When FeIrGa in P-62m is calculated with optPBE-vdW (remark: doubtful: it includes the strain energy of another functional's geometry), the heat of formation is -0.16 eV per atom.
When Ti3NbSi2 in Fmm2 is calculated with PBEsol, the heat of formation is -0.73 eV per atom.